DFT results

[r2SCAN+rVV10] KAlBr4 (Pnna) (remark: without LO-TO splitting): highest zone-center phonon = 420 cm-1
[r2SCAN+U] NiTa2O6 (P321) (remark: without LO-TO splitting): highest zone-center phonon = 887 cm-1
[r²SCAN] scheelite-type NaReO4 (remark: without LO-TO splitting): highest zone-center phonon = 991 cm-1
[r²SCAN] CuHgSeCl (Pbam) (remark: without LO-TO splitting): highest zone-center phonon = 275 cm-1
[r2SCAN+rVV10] InSbSe (Pm) (remark: without LO-TO splitting): highest zone-center phonon = 214 cm-1
[r²SCAN] AuSiAs (C2) (remark: without LO-TO splitting): highest zone-center phonon = 434 cm-1
[r²SCAN] LaAs3O9 (C222_1) (remark: without LO-TO splitting): highest zone-center phonon = 974 cm-1
[r²SCAN] ZnH2Se2O8 (P2_1/c) (remark: without LO-TO splitting): highest zone-center phonon = 3141 cm-1
[r²SCAN] Sr4MgSi2N6 (Fddd) (remark: without LO-TO splitting): highest zone-center phonon = 907 cm-1
[r2SCAN+rVV10] SbNS (P2_1/c) (remark: has imaginary modes; without LO-TO splitting): highest zone-center phonon = 2397 cm-1
[r²SCAN] ScIn2CrS6 (R3) (remark: without LO-TO splitting): highest zone-center phonon = 346 cm-1
[r²SCAN] PdTaF6 (I4/mmm) (remark: has imaginary modes; without LO-TO splitting): highest zone-center phonon = 695 cm-1
[r²SCAN] Zn2MnPd2O8 (C2/m) (remark: without LO-TO splitting): highest zone-center phonon = 678 cm-1
[r²SCAN] Sr2ScSbO6 (P2_1/c) (remark: without LO-TO splitting): highest zone-center phonon = 778 cm-1
[r2SCAN+rVV10] Ba2CuO2Br (R-3m) (remark: without LO-TO splitting): highest zone-center phonon = 649 cm-1
[r²SCAN] ZnCr2O7 (P21) (remark: without LO-TO splitting): highest zone-center phonon = 1079 cm-1
[r²SCAN] Ba2LaBiO6 (I4/m) (remark: has imaginary modes; without LO-TO splitting): highest zone-center phonon = 655 cm-1
[r2SCAN+rVV10] InAsS3 (Cmc2_1) (remark: without LO-TO splitting): highest zone-center phonon = 344 cm-1
[r2SCAN+U] MnGaNbO6 (P42nm) (remark: without LO-TO splitting): highest zone-center phonon = 827 cm-1
[r²SCAN] Ba2Sc2O5 (Ima2) (remark: without LO-TO splitting): highest zone-center phonon = 720 cm-1
[r²SCAN] D03 LaMg3 (remark: without LO-TO splitting): highest zone-center phonon = 230 cm-1
[PBEsol+U] Ba3ZnIrO6 (C2/c) (remark: without LO-TO splitting): highest zone-center phonon = 620 cm-1
[r²SCAN] antiperovskite Ca3GeN (remark: without LO-TO splitting): highest zone-center phonon = 351 cm-1
[r²SCAN] K2Cr2HAsO10 (P3_221) (remark: has imaginary modes; without LO-TO splitting): highest zone-center phonon = 1412 cm-1